compound & space group & theory & result \\
\hline
lithium plutonium iodide (LiPuI$_4$) & No. 10 & r2SCAN+rVV10 & net spin moment 0.0 μ_B/atom \\
C12H4Cl3O5S5 & P-1 & r2SCAN+rVV10 & calculated energy gap 0.5 eV \\
RaTl$_3$ intermetallic & No. 194 & DFT (r2SCAN) & nearest-neighbour spacing d(Tl–Tl) 3.25 angstrom; shortest Ra–Tl distance 3.70 angstrom \\
thallium gallium tin selenide (TlGaSnSe$_3$) & No. 63 & r2SCAN+rVV10 & ⟨V$_{Bader}$⟩(Tl) 31.2 Å^3; ⟨V$_{Bader}$⟩(Ga) 14.2 Å^3; ⟨V$_{Bader}$⟩(Sn) 22.8 Å^3; ⟨V$_{Bader}$⟩(Se) 33.1 Å^3 \\